| Formula | Method | Remark | Result |
|---|---|---|---|
| the reaction CHCHCO* → CCHCO* + H* on Ru(0001) | harmonic transition-state theory on r2SCAN+rVV10//rev-vdW-DF2 | the same calculation in rev-vdW-DF2 missed its lab check on barriers | base-10 logarithm of the forward reaction rate constant in s⁻¹ at 200 °C 10.2; base-10 logarithm of the forward reaction rate constant in s⁻¹ at 300 °C 10.7; base-10 logarithm of the forward reaction rate constant in s⁻¹ at 400 °C 11.1; log10 of the reverse rate constant in s⁻¹ at 300 °C, per site at unit coverages 7.9 |
| Mo(CH3)Cl2* fragmentation step giving MoCl2* + CH3* on an Mo(110) slab | harmonic transition-state theory on r2SCAN+rVV10//rev-vdW-DF2 | the same calculation in rev-vdW-DF2 missed its lab check on barriers | base-10 logarithm of the forward reaction rate constant in s⁻¹ at 200 °C 12.3; base-10 logarithm of the forward reaction rate constant in s⁻¹ at 300 °C 12.4; base-10 logarithm of the forward reaction rate constant in s⁻¹ at 400 °C 12.4; log10 of the reverse rate constant in s⁻¹ at 300 °C, per site at unit coverages 6.2 |
| H-transfer step from adsorbed CH2CCCHCHCH to the Rh(211) surface, CH2CCCHCHCH* → CH2CCCHCHC* + H* | harmonic transition-state theory on r2SCAN+rVV10//rev-vdW-DF2 | the same calculation in rev-vdW-DF2 missed its lab check on barriers; the slab's lower magnetic state isn't used | base-10 logarithm of the forward reaction rate constant in s⁻¹ at 200 °C 9.1; base-10 logarithm of the forward reaction rate constant in s⁻¹ at 300 °C 9.9; base-10 logarithm of the forward reaction rate constant in s⁻¹ at 400 °C 10.4; log10 of the reverse rate constant in s⁻¹ at 300 °C, per site at unit coverages 5.5 |
| the reaction SiHI3* → SiHI2* + I* on Si-terminated hexagonal MoSi2(10-11) | harmonic transition-state theory on RPBE//rev-vdW-DF2 | the saddle is mainly another motion than the bond's breaking; further bonds break past the saddle; the reactant is unbound in this method, so this means little | base-10 logarithm of the forward reaction rate constant in s⁻¹ at 200 °C 9.4; base-10 logarithm of the forward reaction rate constant in s⁻¹ at 300 °C 10.0; base-10 logarithm of the forward reaction rate constant in s⁻¹ at 400 °C 10.4 |
| SiCl2CH3* fragmentation step giving CH3* + SiCl2* on an Ir(111) slab | harmonic transition-state theory on RPBE//rev-vdW-DF2 | - | base-10 logarithm of the forward reaction rate constant in s⁻¹ at 200 °C 4.1; base-10 logarithm of the forward reaction rate constant in s⁻¹ at 300 °C 5.5; base-10 logarithm of the forward reaction rate constant in s⁻¹ at 400 °C 6.5; log10 of the reverse rate constant in s⁻¹ at 300 °C, per site at unit coverages 3.9 |
| the reaction CHCHCHCCH* → CHCHCHC* + CH* on Co/Si-terminated CoSi(100) | harmonic transition-state theory on optB88-vdW//rev-vdW-DF2 | the same calculation in rev-vdW-DF2 missed its lab check on barriers | base-10 logarithm of the forward reaction rate constant in s⁻¹ at 200 °C 0.4; base-10 logarithm of the forward reaction rate constant in s⁻¹ at 300 °C 2.7; base-10 logarithm of the forward reaction rate constant in s⁻¹ at 400 °C 4.3; log10 of the reverse rate constant in s⁻¹ at 300 °C, per site at unit coverages 1.0 |
| loss of one H atom from adsorbed AlH3Br to the Al/Sc-terminated Al3Sc(111) surface, leaving AlH2Br* and H* | harmonic transition-state theory on r2SCAN+rVV10//rev-vdW-DF2 | the same calculation in rev-vdW-DF2 missed its lab check on barriers; the saddle has no imaginary mode on a rigid slab; the saddle is mainly another motion than the bond's breaking | base-10 logarithm of the forward reaction rate constant in s⁻¹ at 200 °C 12.8; base-10 logarithm of the forward reaction rate constant in s⁻¹ at 300 °C 12.6; base-10 logarithm of the forward reaction rate constant in s⁻¹ at 400 °C 12.5; log10 of the reverse rate constant in s⁻¹ at 300 °C, per site at unit coverages 7.7 |
| the reaction RuCl2(CO)* → RuCl(CO)* + Cl* on Ru/Si-terminated CsCl-type RuSi(110) | harmonic transition-state theory on r2SCAN+rVV10//rev-vdW-DF2 | the same calculation in rev-vdW-DF2 missed its lab check on barriers; the saddle has no imaginary mode on a rigid slab | base-10 logarithm of the forward reaction rate constant in s⁻¹ at 200 °C 10.5; base-10 logarithm of the forward reaction rate constant in s⁻¹ at 300 °C 11.0; base-10 logarithm of the forward reaction rate constant in s⁻¹ at 400 °C 11.3; log10 of the reverse rate constant in s⁻¹ at 300 °C, per site at unit coverages 11.3 |